tetragonal Ga4GeSb2Te in I-42m
functional: HSE06, with r2SCAN's spin-orbit correction
computed band gap in the photodiode: 0.60 eV

cubic barium stannate
functional: HSE06, with r2SCAN's spin-orbit correction
computed band gap in the photodiode: 2.51 eV

monoclinic CsNbCl6 (cesium hexachloroniobate(V)) in C2/c, wavelength: 330, thickness: 2000, diameter: 50, bias: 3, gap: HSE06, bands: semilocal
functional: HSE06, with r2SCAN's spin-orbit correction
computed band gap in the photodiode: 3.38 eV

monoclinic In2Sn3S7 in P21/m
functional: HSE06, with r2SCAN's spin-orbit correction
computed band gap in the photodiode: 1.01 eV